Computed values

Ga₂CuAsSe₂ [#36], (010) surface plane, 6.8 Å thick layer by hybrid DFT (HSE06) -> E_vac − E_CBM 3.8 eV